Computed values

rhombohedral FeCoSi4 (R-3m), gallium replacing iron (GaFe), 1 out of 4 by LDA (remark: doubtful: it includes the strain energy of another functional's geometry) → substitutional energy 1.42 eV
InAlCTe (R3m), (11-20) surface, 3.6 Å film by PBEsol → VBM depth below vacuum 5.07 eV
AuPt, film, in (110) orientation,, around 8 Å in thickness by PBEsol → D(E) averaged from about 0.2 eV below to about 0.2 eV above E_F 0.920 states/eV per atom
orthorhombic GeSi5 (Imm2), neutral missing germanium atom (VGe), calculated in a cell of 30 atoms by PBEsol → calculated gap between the highest occupied and lowest unoccupied levels 0.000 eV
monoclinic Al5InAs6(010) slab (Cm), 6.1 Å thick film by HSE06 → electron affinity 4.88 eV
orthorhombic ZrTa3Si2Ge2 (Fmmm) by PBE (remark: doubtful: the cell and its end members may not have kept one structure) → ΔH_mix relative to Zr2SiGe (Pmmm) and Ta2SiGe (Pmmm) 9.760 meV/atom
TaNbC2 (P3m1), neutral H interstitial, 36-atom cell, from the pure elements by PBE → E_f 1.06 eV
gold(111) slab, 18.8 Å thick film by PBE+D3(BJ) → D(E) averaged from about 0.2 eV below to about 0.2 eV above E_F 0.290 states/eV per atom
tetragonal Al5In2GaAs8 (I-4m2) by PBEsol → directional harmonic mean hole mass ⟨1/m_h*⟩⁻¹ 0.167 m0, ΔH_mix relative to InGa3As4 (P-43m) and Al3InAs4 (P-43m) 1.081 meV/atom
hexagonal NiCu (P-6m2), cobalt replacing copper (CoCu), 8.33% Co-doped by PBEsol → lattice parameter a 2.471 Å, c lattice constant 4.079 Å, average bond length at the dopant site (12 nearest neighbors) 2.468 Å, relative variation of the volume per atom -0.148 %
rhombohedral Ti3AlC (R-3m), phosphorus replacing carbon (PC), 1 out of 7 by PBEsol → D(E) averaged from about 0.4 eV below to about 0.4 eV above E_F 0.719 states/eV per atom
rhombohedral SnSiS3 (R3c) by PBEsol → directional harmonic mean hole mass ⟨1/m_h*⟩⁻¹ 0.329 m0
orthorhombic HfSnS4 (Imma) by r2SCAN → lattice parameter a 7.348 Å, unit cell dimension b 7.302 Å, c lattice constant 10.50 Å, ρ_calc 5.016 g/cm3, average nearest-neighbor distance 2.550 Å, mean Hf–neighbor distance (6 nearest neighbors) 2.556 Å
rhombohedral Fe4Co(0001) slab (R-3m), 12.3 Å thick film by PBE → E_surf 2.80 J/m^2
Ga3PAs2 (Imm2), (010) surface, 5.9 Å film by PBEsol → VBM depth below vacuum 5.18 eV
TiVS4 (P2/m) by PBE+D3(BJ) → D(E) averaged from about 0.2 eV below to about 0.2 eV above E_F 0.567 states/eV per atom
orthorhombic ordered AlP0.25As0.75 (Pmm2), neutral phosphorus on the arsenic site (PAs) (site 1 of 2), calculated in a cell of 32 atoms by r2SCAN → average outward displacement of the defect's nearest neighbors -0.060 Å, largest displacement of a host atom 0.062 Å
γ-nickel(II) orthosilicate, indium replacing silicon (InSi), 1 out of 4 by PBEsol → lattice parameter a 8.142 Å, average bond length at the dopant site (4 nearest neighbors) 2.033 Å, relative variation of the volume per atom 4.548 %
orthorhombic NbTi(100) slab (Cmmm), 9.7 Å thick film by PET-OMat-S (machine-learned potential) → E_surf 1.76 J/m^2
monoclinic NbWCN (Cm) by LDA → D(E) averaged from about 0.2 eV below to about 0.2 eV above E_F 0.133 states/eV per atom
monoclinic ordered Zr0.5Ti0.5N(100) slab (C2/m), 13.3 Å thick film by PBE → E_surf 1.25 J/m^2
willemite-II silicon nitride, neutral missing silicon atom (VSi), nitrogen-rich, 28 atoms/cell by PBE (remark: doubtful: it includes the strain energy of another functional's geometry) → E_f 7.61 eV
tetragonal Hf4CN2 (I4/mmm), oxygen replacing nitrogen (ON), 1 out of 10 by LDA → D(E) averaged from about 0.4 eV below to about 0.4 eV above E_F 0.412 states/eV per atom
orthorhombic TaWO4 (Cmmm) by r2SCAN (remark: doubtful: the cell's symmetry or starting geometry may have kept it from a lower structure) → D(E) averaged from about 0.4 eV below to about 0.4 eV above E_F 0.409 states/eV per atom